formula & space group & system & functional & surface energy [J/m²] \\
\hline
(111)-oriented cubic Br6 Os1 Rb2 surface & Fm$\bar{3}$m & 17.9 Å film & CHGNet 0.3.0 (machine-learned potential) & 0.0 \\
(100)-oriented orthorhombic P1 V1 Zr1 surface & Pnma & 13.1 Å film & PBEsol & 2.6 \\
orthorhombic ZrP$_2$ (zirconium diphosphide) & Pnma & (010) surface, 3.5 Å film & PBEsol & 1.3 \\
(100)-oriented tetragonal Al1 As2 Ga2 Sb1 surface & I$\bar{4}$m2 & 8.2 Å film & SevenNet-l3i5 (machine-learned potential) & 0.5 \\